First-principles data

1. tetragonal BeCaO2 (space group I-42d, #122): r2SCAN meta-GGA theoretical least direct gap 5.51 eV
2. hexagonal MoS2 (molybdenum disulfide) (space group P63/mmc, #194): HSE06+D3 theoretical least direct gap 2.27 eV, theoretical band gap with spin-orbit coupling 1.22 eV, density 5.33 g/cm³, energy above competing phases -258 meV/atom [experiment: density 5.06 g/cm³ (molybdenite)]
3. monoclinic ordered Hg0.5Cd0.5P2 (space group C2, #5): r²SCAN+rVV10 theoretical least direct gap 1.51 eV
4. tetragonal perovskite TiSnO3 (space group P4mm): r2SCAN meta-GGA theoretical least direct gap 2.36 eV
5. trigonal Sc2O2Se (space group P-3m1, #164): HSE06 hybrid DFT theoretical least direct gap 2.93 eV, theoretical band gap with spin-orbit coupling 1.96 eV
6. orthorhombic HfBaTe3 (space group Pnma, #62): HSE06 hybrid DFT theoretical least direct gap 0.87 eV
7. CuAu-type In0.5Ga0.5P: HSE06 hybrid DFT theoretical least direct gap 1.82 eV [experiment: In0.5Ga0.5P (alloy, F-43m): band gap 1.9 eV (298 K, direct, random alloy (disordered Ga/In))]
8. trigonal Na2HfF6 (sodium hexafluorohafnate) (space group P-3m1, #164): r²SCAN0 theoretical least direct gap 9.95 eV, density 4.36 g/cm³, energy above competing phases 125 meV/atom